DFT results

According to r²SCAN+rVV10, CsGaI₄ [No. 82] has a pressure coefficient of the mean refractive index of 100.40 10⁻³ per GPa, a maximum stress-optic coefficient of 48.51 per TPa, a highest AO figure of merit for longitudinal acoustic waves of 205.7 10⁻¹⁵ s³/kg and a maximum Brillouin figure of merit n⁷p²/(ρv) of 1047.3 10⁻⁹ m² s/kg. According to PBE, CrFeCo2B2 [Fmm2] has a formation energy from the elements of -0.27 eV per atom.